{"formula": "Bi6 Ca1 O20 V4", "sg": "P-1, no. 2", "case": "hole carriers", "xc": "HSE06 with spin–orbit coupling", "Seebeck coefficient S at T = 600 K and doping concentration 1e+18 cm⁻³ [μV K⁻¹]": 716, "Seebeck coefficient S at T = 600 K and doping concentration 1e+19 cm⁻³ [μV K⁻¹]": 517, "Seebeck coefficient S at T = 600 K and doping concentration 1e+20 cm⁻³ [μV K⁻¹]": 318, "Seebeck coefficient S at T = 600 K and doping concentration 1e+21 cm⁻³ [μV K⁻¹]": 112}
{"formula": "4H-stannic selenide", "sg": "P63mc, no. 186", "case": "conduction electrons", "xc": "r2SCAN with spin–orbit coupling", "remark": "The undoped crystal's own electrons and holes change the coefficient by 10 μV/K or more up to 10¹⁸ per cm³ at 600 K and up to 10¹⁹ at 900 K, and the second set's often at heavier doping and lower temperature too. Those values hang on the gap, and on giving electrons and holes the same relaxation time. r2SCAN usually makes a gap too narrow. HSE06 gives these bands a gap of 1.03 eV", "Seebeck coefficient S at T = 600 K and doping concentration 1e+18 cm⁻³ [μV K⁻¹]": -532, "Seebeck coefficient S at T = 600 K and doping concentration 1e+19 cm⁻³ [μV K⁻¹]": -348, "Seebeck coefficient S at T = 600 K and doping concentration 1e+20 cm⁻³ [μV K⁻¹]": -166, "Seebeck coefficient S at T = 600 K and doping concentration 1e+21 cm⁻³ [μV K⁻¹]": -57}
{"formula": "Rb2Cr2O7 (rubidium bichromate)", "sg": "C2/c, no. 15", "case": "conduction electrons", "xc": "HSE06 with spin–orbit coupling", "remark": "The electrons are so heavy that they may hop rather than move in bands, which the calculation assumes", "Seebeck coefficient S at T = 600 K and doping concentration 1e+18 cm⁻³ [μV K⁻¹]": -828, "Seebeck coefficient S at T = 600 K and doping concentration 1e+19 cm⁻³ [μV K⁻¹]": -630, "Seebeck coefficient S at T = 600 K and doping concentration 1e+20 cm⁻³ [μV K⁻¹]": -431, "Seebeck coefficient S at T = 600 K and doping concentration 1e+21 cm⁻³ [μV K⁻¹]": -232}
{"formula": "In1 O6 P1 Zn2", "sg": "C2/c, no. 15", "case": "conduction electrons", "xc": "HSE06 with spin–orbit coupling", "Seebeck coefficient S at T = 600 K and doping concentration 1e+18 cm⁻³ [μV K⁻¹]": -450, "Seebeck coefficient S at T = 600 K and doping concentration 1e+19 cm⁻³ [μV K⁻¹]": -257, "Seebeck coefficient S at T = 600 K and doping concentration 1e+20 cm⁻³ [μV K⁻¹]": -95}
{"formula": "Ho(OH)3 (holmium trihydroxide)", "sg": "P63/m, no. 176", "case": "conduction electrons", "xc": "r2SCAN with spin–orbit coupling", "Seebeck coefficient S at T = 600 K and doping concentration 1e+18 cm⁻³ [μV K⁻¹]": -512, "Seebeck coefficient S at T = 600 K and doping concentration 1e+19 cm⁻³ [μV K⁻¹]": -316, "Seebeck coefficient S at T = 600 K and doping concentration 1e+20 cm⁻³ [μV K⁻¹]": -139, "Seebeck coefficient S at T = 600 K and doping concentration 1e+21 cm⁻³ [μV K⁻¹]": -37}
{"formula": "Cu1 Ga1 Hg2 S4", "sg": "I-4, no. 82", "case": "hole carriers", "xc": "HSE06 with spin–orbit coupling", "Seebeck coefficient S at T = 600 K and doping concentration 1e+18 cm⁻³ [μV K⁻¹]": 688, "Seebeck coefficient S at T = 600 K and doping concentration 1e+19 cm⁻³ [μV K⁻¹]": 490, "Seebeck coefficient S at T = 600 K and doping concentration 1e+20 cm⁻³ [μV K⁻¹]": 295, "Seebeck coefficient S at T = 600 K and doping concentration 1e+21 cm⁻³ [μV K⁻¹]": 121}
{"formula": "B1 Se3 Tl1", "sg": "Cc, no. 9", "case": "conduction electrons", "xc": "HSE06 with spin–orbit coupling", "Seebeck coefficient S at T = 600 K and doping concentration 1e+18 cm⁻³ [μV K⁻¹]": -531, "Seebeck coefficient S at T = 600 K and doping concentration 1e+19 cm⁻³ [μV K⁻¹]": -336, "Seebeck coefficient S at T = 600 K and doping concentration 1e+20 cm⁻³ [μV K⁻¹]": -164, "Seebeck coefficient S at T = 600 K and doping concentration 1e+21 cm⁻³ [μV K⁻¹]": -61}
{"formula": "K2Pb(SO4)2", "sg": "R-3m", "case": "electrons", "xc": "HSE06 with spin–orbit coupling", "Seebeck coefficient S at T = 600 K and doping concentration 1e+18 cm⁻³ [μV K⁻¹]": -776, "Seebeck coefficient S at T = 600 K and doping concentration 1e+19 cm⁻³ [μV K⁻¹]": -578, "Seebeck coefficient S at T = 600 K and doping concentration 1e+20 cm⁻³ [μV K⁻¹]": -380, "Seebeck coefficient S at T = 600 K and doping concentration 1e+21 cm⁻³ [μV K⁻¹]": -182}
{"formula": "LiSmCu2P2", "sg": "P-3m1", "case": "electrons", "xc": "hybrid DFT (HSE06)", "Seebeck coefficient S at T = 600 K and doping concentration 1e+18 cm⁻³ [μV K⁻¹]": -14, "Seebeck coefficient S at T = 600 K and doping concentration 1e+19 cm⁻³ [μV K⁻¹]": -14, "Seebeck coefficient S at T = 600 K and doping concentration 1e+20 cm⁻³ [μV K⁻¹]": -18, "Seebeck coefficient S at T = 600 K and doping concentration 1e+21 cm⁻³ [μV K⁻¹]": -28}
{"formula": "Cs2 H4 Pd1", "sg": "P42/mnm, no. 136", "case": "hole carriers", "xc": "r2SCAN with spin–orbit coupling", "remark": "The holes are so heavy that they may hop rather than move in bands, which the calculation assumes", "Seebeck coefficient S at T = 600 K and doping concentration 1e+18 cm⁻³ [μV K⁻¹]": 827, "Seebeck coefficient S at T = 600 K and doping concentration 1e+19 cm⁻³ [μV K⁻¹]": 628, "Seebeck coefficient S at T = 600 K and doping concentration 1e+20 cm⁻³ [μV K⁻¹]": 430, "Seebeck coefficient S at T = 600 K and doping concentration 1e+21 cm⁻³ [μV K⁻¹]": 228}
{"formula": "Ca1 Ge1 Se2", "sg": "Pm, no. 6", "case": "conduction electrons", "xc": "r2SCAN with spin–orbit coupling", "remark": "The undoped crystal's own electrons and holes change the coefficient by 10 μV/K or more up to 10¹⁸ per cm³ at 900 K, and the second set's often at heavier doping and lower temperature too. Those values hang on the gap, and on giving electrons and holes the same relaxation time. r2SCAN usually makes a gap too narrow. HSE06 gives these bands a gap of 1.05 eV", "Seebeck coefficient S at T = 600 K and doping concentration 1e+18 cm⁻³ [μV K⁻¹]": -480, "Seebeck coefficient S at T = 600 K and doping concentration 1e+19 cm⁻³ [μV K⁻¹]": -288, "Seebeck coefficient S at T = 600 K and doping concentration 1e+20 cm⁻³ [μV K⁻¹]": -127}
{"formula": "Ag2CuAsS4", "sg": "I-4", "case": "electrons", "xc": "HSE06 with spin–orbit coupling", "Seebeck coefficient S at T = 600 K and doping concentration 1e+18 cm⁻³ [μV K⁻¹]": -394, "Seebeck coefficient S at T = 600 K and doping concentration 1e+19 cm⁻³ [μV K⁻¹]": -214, "Seebeck coefficient S at T = 600 K and doping concentration 1e+20 cm⁻³ [μV K⁻¹]": -124, "Seebeck coefficient S at T = 600 K and doping concentration 1e+21 cm⁻³ [μV K⁻¹]": -72}
{"formula": "Ni1 Si1 Te1", "sg": "Pca21, no. 29", "case": "hole carriers", "xc": "HSE06 with spin–orbit coupling", "Seebeck coefficient S at T = 600 K and doping concentration 1e+18 cm⁻³ [μV K⁻¹]": 62, "Seebeck coefficient S at T = 600 K and doping concentration 1e+19 cm⁻³ [μV K⁻¹]": 62, "Seebeck coefficient S at T = 600 K and doping concentration 1e+20 cm⁻³ [μV K⁻¹]": 68, "Seebeck coefficient S at T = 600 K and doping concentration 1e+21 cm⁻³ [μV K⁻¹]": 72}
{"formula": "CaNb2O6 (calcium metaniobate)", "sg": "Pbam, no. 55", "case": "hole carriers", "xc": "r2SCAN with spin–orbit coupling", "Seebeck coefficient S at T = 600 K and doping concentration 1e+18 cm⁻³ [μV K⁻¹]": 746, "Seebeck coefficient S at T = 600 K and doping concentration 1e+19 cm⁻³ [μV K⁻¹]": 548, "Seebeck coefficient S at T = 600 K and doping concentration 1e+20 cm⁻³ [μV K⁻¹]": 351, "Seebeck coefficient S at T = 600 K and doping concentration 1e+21 cm⁻³ [μV K⁻¹]": 164}
{"formula": "Ag4 Hf1 Te4", "sg": "I-42m, no. 121", "case": "conduction electrons", "xc": "HSE06 with spin–orbit coupling", "Seebeck coefficient S at T = 600 K and doping concentration 1e+18 cm⁻³ [μV K⁻¹]": -669, "Seebeck coefficient S at T = 600 K and doping concentration 1e+19 cm⁻³ [μV K⁻¹]": -471, "Seebeck coefficient S at T = 600 K and doping concentration 1e+20 cm⁻³ [μV K⁻¹]": -275, "Seebeck coefficient S at T = 600 K and doping concentration 1e+21 cm⁻³ [μV K⁻¹]": -96}
{"formula": "SrP2O6 (strontium metaphosphate)", "sg": "P21/c, no. 14", "case": "hole carriers", "xc": "r2SCAN with spin–orbit coupling", "remark": "The holes are so heavy that they may hop rather than move in bands, which the calculation assumes", "Seebeck coefficient S at T = 600 K and doping concentration 1e+18 cm⁻³ [μV K⁻¹]": 804, "Seebeck coefficient S at T = 600 K and doping concentration 1e+19 cm⁻³ [μV K⁻¹]": 605, "Seebeck coefficient S at T = 600 K and doping concentration 1e+20 cm⁻³ [μV K⁻¹]": 407, "Seebeck coefficient S at T = 600 K and doping concentration 1e+21 cm⁻³ [μV K⁻¹]": 208}
{"formula": "NbO2 (niobium(IV) oxide)", "sg": "C2/m, no. 12", "case": "conduction electrons", "xc": "HSE06 with spin–orbit coupling", "Seebeck coefficient S at T = 600 K and doping concentration 1e+18 cm⁻³ [μV K⁻¹]": -142, "Seebeck coefficient S at T = 600 K and doping concentration 1e+19 cm⁻³ [μV K⁻¹]": -222, "Seebeck coefficient S at T = 600 K and doping concentration 1e+20 cm⁻³ [μV K⁻¹]": -254, "Seebeck coefficient S at T = 600 K and doping concentration 1e+21 cm⁻³ [μV K⁻¹]": -90}
{"formula": "Cu2HfTe3", "sg": "C2/m", "case": "electrons", "xc": "r2SCAN with spin–orbit coupling", "remark": "The undoped crystal's own electrons and holes change the coefficient by 10 μV/K or more up to 10¹⁹ per cm³ at 300 K, up to 10²⁰ at 600 K and up to 10²⁰ at 900 K, and the second set's often at heavier doping and lower temperature too. Those values, of which some even have their sign reversed, hang on the gap, and on giving electrons and holes the same relaxation time. r2SCAN usually makes a gap too narrow. HSE06 gives these bands a gap of 0.41 eV", "Seebeck coefficient S at T = 600 K and doping concentration 1e+18 cm⁻³ [μV K⁻¹]": 6, "Seebeck coefficient S at T = 600 K and doping concentration 1e+19 cm⁻³ [μV K⁻¹]": -58, "Seebeck coefficient S at T = 600 K and doping concentration 1e+20 cm⁻³ [μV K⁻¹]": -186, "Seebeck coefficient S at T = 600 K and doping concentration 1e+21 cm⁻³ [μV K⁻¹]": -44}
{"formula": "ZrTiO4 (zirconium titanate)", "sg": "P2/c, no. 13", "case": "hole carriers", "xc": "HSE06 with spin–orbit coupling", "Seebeck coefficient S at T = 600 K and doping concentration 1e+18 cm⁻³ [μV K⁻¹]": 797, "Seebeck coefficient S at T = 600 K and doping concentration 1e+19 cm⁻³ [μV K⁻¹]": 599, "Seebeck coefficient S at T = 600 K and doping concentration 1e+20 cm⁻³ [μV K⁻¹]": 403, "Seebeck coefficient S at T = 600 K and doping concentration 1e+21 cm⁻³ [μV K⁻¹]": 222}
{"formula": "A-type dysprosium(III) oxide", "case": "conduction electrons", "xc": "r2SCAN with spin–orbit coupling", "Seebeck coefficient S at T = 600 K and doping concentration 1e+18 cm⁻³ [μV K⁻¹]": -619, "Seebeck coefficient S at T = 600 K and doping concentration 1e+19 cm⁻³ [μV K⁻¹]": -421, "Seebeck coefficient S at T = 600 K and doping concentration 1e+20 cm⁻³ [μV K⁻¹]": -231, "Seebeck coefficient S at T = 600 K and doping concentration 1e+21 cm⁻³ [μV K⁻¹]": -103}
{"formula": "Ga1 Ir1 Ru1 Ti1", "sg": "F-43m, no. 216", "case": "conduction electrons", "xc": "HSE06 with spin–orbit coupling", "Seebeck coefficient S at T = 600 K and doping concentration 1e+18 cm⁻³ [μV K⁻¹]": -145, "Seebeck coefficient S at T = 600 K and doping concentration 1e+19 cm⁻³ [μV K⁻¹]": -531, "Seebeck coefficient S at T = 600 K and doping concentration 1e+20 cm⁻³ [μV K⁻¹]": -355, "Seebeck coefficient S at T = 600 K and doping concentration 1e+21 cm⁻³ [μV K⁻¹]": -162}
{"formula": "Y3CuGeS7", "sg": "P63", "case": "holes", "xc": "r2SCAN with spin–orbit coupling", "Seebeck coefficient S at T = 600 K and doping concentration 1e+18 cm⁻³ [μV K⁻¹]": 661, "Seebeck coefficient S at T = 600 K and doping concentration 1e+19 cm⁻³ [μV K⁻¹]": 463, "Seebeck coefficient S at T = 600 K and doping concentration 1e+20 cm⁻³ [μV K⁻¹]": 268, "Seebeck coefficient S at T = 600 K and doping concentration 1e+21 cm⁻³ [μV K⁻¹]": 90}
{"formula": "La3 O7 Ta1", "sg": "P-1, no. 2", "case": "hole carriers", "xc": "r2SCAN with spin–orbit coupling", "remark": "The holes are so heavy that they may hop rather than move in bands, which the calculation assumes", "Seebeck coefficient S at T = 600 K and doping concentration 1e+18 cm⁻³ [μV K⁻¹]": 827, "Seebeck coefficient S at T = 600 K and doping concentration 1e+19 cm⁻³ [μV K⁻¹]": 628, "Seebeck coefficient S at T = 600 K and doping concentration 1e+20 cm⁻³ [μV K⁻¹]": 430, "Seebeck coefficient S at T = 600 K and doping concentration 1e+21 cm⁻³ [μV K⁻¹]": 232}
{"formula": "Ag2 Be1 Si1 Te4", "sg": "I-4, no. 82", "case": "hole carriers", "xc": "r2SCAN with spin–orbit coupling", "Seebeck coefficient S at T = 600 K and doping concentration 1e+18 cm⁻³ [μV K⁻¹]": 523, "Seebeck coefficient S at T = 600 K and doping concentration 1e+19 cm⁻³ [μV K⁻¹]": 332, "Seebeck coefficient S at T = 600 K and doping concentration 1e+20 cm⁻³ [μV K⁻¹]": 177, "Seebeck coefficient S at T = 600 K and doping concentration 1e+21 cm⁻³ [μV K⁻¹]": 77}
{"formula": "TaO(PO4) (tantalum oxide phosphate)", "sg": "Pnma, no. 62", "case": "hole carriers", "xc": "HSE06 with spin–orbit coupling", "Seebeck coefficient S at T = 600 K and doping concentration 1e+18 cm⁻³ [μV K⁻¹]": 746, "Seebeck coefficient S at T = 600 K and doping concentration 1e+19 cm⁻³ [μV K⁻¹]": 548, "Seebeck coefficient S at T = 600 K and doping concentration 1e+20 cm⁻³ [μV K⁻¹]": 349, "Seebeck coefficient S at T = 600 K and doping concentration 1e+21 cm⁻³ [μV K⁻¹]": 145}
{"formula": "Ag5 F2 O4 P1", "sg": "Amm2, no. 38", "case": "hole carriers", "xc": "r2SCAN with spin–orbit coupling", "remark": "The undoped crystal's own electrons and holes change the coefficient by 10 μV/K or more up to 10¹⁸ per cm³ at 300 K, up to 10¹⁹ at 600 K and up to 10²⁰ at 900 K, and the second set's often at heavier doping and lower temperature too. Those values, of which some even have their sign reversed, hang on the gap, and on giving electrons and holes the same relaxation time. r2SCAN usually makes a gap too narrow. HSE06 gives these bands a gap of 1.47 eV", "Seebeck coefficient S at T = 600 K and doping concentration 1e+18 cm⁻³ [μV K⁻¹]": -138, "Seebeck coefficient S at T = 600 K and doping concentration 1e+19 cm⁻³ [μV K⁻¹]": 232, "Seebeck coefficient S at T = 600 K and doping concentration 1e+20 cm⁻³ [μV K⁻¹]": 333, "Seebeck coefficient S at T = 600 K and doping concentration 1e+21 cm⁻³ [μV K⁻¹]": 141}
{"formula": "TbH3", "sg": "P-3c1", "case": "holes", "xc": "hybrid DFT (HSE06)", "Seebeck coefficient S at T = 600 K and doping concentration 1e+18 cm⁻³ [μV K⁻¹]": 162, "Seebeck coefficient S at T = 600 K and doping concentration 1e+19 cm⁻³ [μV K⁻¹]": 238, "Seebeck coefficient S at T = 600 K and doping concentration 1e+20 cm⁻³ [μV K⁻¹]": 88}
{"formula": "beta-silver bismuth diselenide", "case": "conduction electrons", "xc": "r2SCAN with spin–orbit coupling", "remark": "The undoped crystal's own electrons and holes change the coefficient by 10 μV/K or more up to 10¹⁸ per cm³ at 300 K, up to 10¹⁹ at 600 K and up to 10²⁰ at 900 K, and the second set's often at heavier doping and lower temperature too. Those values, of which some even have their sign reversed, hang on the gap, and on giving electrons and holes the same relaxation time. r2SCAN usually makes a gap too narrow. HSE06 gives these bands a gap of 0.38 eV", "Seebeck coefficient S at T = 600 K and doping concentration 1e+18 cm⁻³ [μV K⁻¹]": 92, "Seebeck coefficient S at T = 600 K and doping concentration 1e+19 cm⁻³ [μV K⁻¹]": -100, "Seebeck coefficient S at T = 600 K and doping concentration 1e+20 cm⁻³ [μV K⁻¹]": -152, "Seebeck coefficient S at T = 600 K and doping concentration 1e+21 cm⁻³ [μV K⁻¹]": -78}
{"formula": "rosenhahnite (Ca3Si3O8(OH)2)", "case": "hole carriers", "xc": "r2SCAN with spin–orbit coupling", "remark": "The holes are so heavy that they may hop rather than move in bands, which the calculation assumes", "Seebeck coefficient S at T = 600 K and doping concentration 1e+18 cm⁻³ [μV K⁻¹]": 730, "Seebeck coefficient S at T = 600 K and doping concentration 1e+19 cm⁻³ [μV K⁻¹]": 532, "Seebeck coefficient S at T = 600 K and doping concentration 1e+20 cm⁻³ [μV K⁻¹]": 333, "Seebeck coefficient S at T = 600 K and doping concentration 1e+21 cm⁻³ [μV K⁻¹]": 133}
{"formula": "Ge1 S1 Se3 Zr1", "sg": "Cmc21, no. 36", "case": "hole carriers", "xc": "r2SCAN with spin–orbit coupling", "remark": "The undoped crystal's own electrons and holes change the coefficient by 10 μV/K or more up to 10¹⁸ per cm³ at 900 K, and the second set's often at heavier doping and lower temperature too. Those values hang on the gap, and on giving electrons and holes the same relaxation time. r2SCAN usually makes a gap too narrow. HSE06 gives these bands a gap of 1.24 eV", "Seebeck coefficient S at T = 600 K and doping concentration 1e+18 cm⁻³ [μV K⁻¹]": 528, "Seebeck coefficient S at T = 600 K and doping concentration 1e+19 cm⁻³ [μV K⁻¹]": 332, "Seebeck coefficient S at T = 600 K and doping concentration 1e+20 cm⁻³ [μV K⁻¹]": 153, "Seebeck coefficient S at T = 600 K and doping concentration 1e+21 cm⁻³ [μV K⁻¹]": 46}
{"formula": "Sr2CaSnSe4", "sg": "P2/m", "case": "electrons", "xc": "r2SCAN with spin–orbit coupling", "Seebeck coefficient S at T = 600 K and doping concentration 1e+18 cm⁻³ [μV K⁻¹]": -616, "Seebeck coefficient S at T = 600 K and doping concentration 1e+19 cm⁻³ [μV K⁻¹]": -419, "Seebeck coefficient S at T = 600 K and doping concentration 1e+20 cm⁻³ [μV K⁻¹]": -232, "Seebeck coefficient S at T = 600 K and doping concentration 1e+21 cm⁻³ [μV K⁻¹]": -82}
{"formula": "Fe1 Te1 Ti1", "sg": "F-43m, no. 216", "case": "hole carriers", "xc": "r2SCAN with spin–orbit coupling", "remark": "The undoped crystal's own electrons and holes change the coefficient by 10 μV/K or more up to 10¹⁸ per cm³ at 900 K, and the second set's often at heavier doping and lower temperature too. Those values hang on the gap, and on giving electrons and holes the same relaxation time. r2SCAN usually makes a gap too narrow", "Seebeck coefficient S at T = 600 K and doping concentration 1e+18 cm⁻³ [μV K⁻¹]": 792, "Seebeck coefficient S at T = 600 K and doping concentration 1e+19 cm⁻³ [μV K⁻¹]": 594, "Seebeck coefficient S at T = 600 K and doping concentration 1e+20 cm⁻³ [μV K⁻¹]": 396, "Seebeck coefficient S at T = 600 K and doping concentration 1e+21 cm⁻³ [μV K⁻¹]": 208}